Simulation summary

* V3Fe3Sn4 (space group P-3m1): DFT-r2SCAN volume 17.1 Å³/atom